{"compound": "LaAuAs", "space_group": "P63/mmc", "system": "(11-20) face, 4.4 Å film", "method": "vdW-DF", "remark": "doubtful: it includes the strain energy of another functional's geometry", "specific surface energy [J m-2]": 0.73}
{"compound": "MgSc5Ir4", "space_group": "P4/mmm", "system": "(101) face, 12.3 Å film", "method": "PET-MAD-S 1.6 (machine-learned potential)", "specific surface energy [J m-2]": 2.20}
{"compound": "Ba2Pt6GeAs", "space_group": "R-3m", "system": "(11-20) face, 6.7 Å film", "method": "PET-MAD-S 1.6 (machine-learned potential)", "specific surface energy [J m-2]": 0.98}
{"compound": "Zn2In3", "space_group": "P4/mbm", "system": "(100) face, 3.6 Å film", "method": "GGA-PBEsol", "specific surface energy [J m-2]": 0.68}
{"compound": "Sc2RuNi", "space_group": "P4/mmm", "system": "(110) face, 6.7 Å film", "method": "PET-OMat-S (machine-learned potential)", "specific surface energy [J m-2]": 1.64}
{"compound": "Ba3LaO4", "space_group": "C2/m", "system": "(010) surface, 3.8 Å film", "method": "vdW-DF-cx", "remark": "doubtful: it includes the strain energy of another functional's geometry", "specific surface energy [J m-2]": 0.90}
{"compound": "NbVRu2", "space_group": "P4/mmm", "system": "(110) face, 4.1 Å film", "method": "HISS", "remark": "doubtful: it includes the strain energy of another functional's geometry", "specific surface energy [J m-2]": 3.10}
{"compound": "PdZn5", "space_group": "Amm2", "system": "(110) face, 7.0 Å film", "method": "PET-OMat-S (machine-learned potential)", "specific surface energy [J m-2]": 0.55}
{"compound": "Ti2Cr2CN3", "space_group": "R-3m", "system": "(11-20) face, 5.9 Å film", "method": "LDA", "remark": "doubtful: it includes the strain energy of another functional's geometry", "specific surface energy [J m-2]": 2.58}
{"compound": "Ag9Cu", "space_group": "P4/m", "system": "(110) face, 4.5 Å film", "method": "EAM (force field)", "specific surface energy [J m-2]": 1.09}
{"compound": "La2Pd2Sn", "space_group": "P4/mbm", "system": "(101) face, 12.2 Å film", "method": "HSE06", "remark": "doubtful: it includes the strain energy of another functional's geometry", "specific surface energy [J m-2]": 1.05}
{"compound": "LaScZn2", "space_group": "P4/mmm", "system": "(110) face, 7.3 Å film", "method": "AM05", "remark": "doubtful: it includes the strain energy of another functional's geometry", "specific surface energy [J m-2]": 1.24}